crystal  space group  functional  remark  result
ZnInGaTe4  I-4, no. 82  r2SCAN  -  heat of formation -0.48 eV atom⁻¹
Sc2Co4BeSi  R-3m, no. 166  PBE  -  crystal density 6.17 g/cc; energy above the lowest-energy combination of other phases 137 meV atom⁻¹; atomisation energy per atom 4.97 eV atom⁻¹; density of states at the Fermi energy 0.13 per eV per atom
Ca2Tb3Si3  P63/mcm, no. 193  r2SCAN  4f moments left out  net magnetic moment μ 0.11 μB/atom
NaHfI5  P-1, no. 2  r2SCAN  -  crystal density 4.72 g/cc; energy above the lowest-energy combination of other phases 8 meV atom⁻¹; atomisation energy per atom 3.13 eV atom⁻¹
BaMn2As2  I4/mmm, no. 139  r2SCAN  -  shear modulus G 30 GPa; Young's modulus E 74 GPa
ZrMoBr2Cl6  P2, no. 3  r2SCAN+U+rVV10  -  energy above the lowest-energy combination of other phases 69 meV atom⁻¹
Cs3Pr2AuTe4  P-3m1  PBE  -  crystal density 5.26 g/cc; energy above the lowest-energy combination of other phases 52 meV atom⁻¹
RbSrLaI6  P312, no. 149  r2SCAN+rVV10  -  volume per atom 52.6 Å^3/atom